Computed values

Pt (Fm3̄m), P bound to a monovacancy, exposed to PH₃ and H₂ at 1 bar each, equilibrium vacancy population, compound formation suppressed by r2SCAN+rVV10 on rescaled r2SCAN geometries (remark: not checked against measurements; run without spin, though r2SCAN would give the crystal moments; beyond the dilute limit, so only a formal value) → log10 of the solubility in P atoms per host atom (100 °C) 4.5, log10 of the solubility in P atoms per host atom (400 °C) 3.5, log10 of the solubility in P atoms per host atom (800 °C) 3.1